Computed values

LiBi7Ni3SeO24 (P2) by r2SCAN+U → volume 12 Å³/atom
orthorhombic PtSi, interstitial hydrogen (H_i) by r²SCAN (remark: in a cell of 16 atoms) → binding energy of one added H atom -1.37 eV, volume that one added H atom takes up 7.3 Å³
tetragonal Al2Ca3O12SiSn2 (I4122), NM calculation by r²SCAN → energy of formation -2.9 eV/atom
monoclinic BaFGd7O15Sc8 (Cm), (010) slab by r²SCAN → ionization energy 2.3 eV